{"formula": "Cs2CuBeF6", "sg": "P21/m, #11", "xc": "r²SCAN", "theoretical band gap [eV]": 1.31}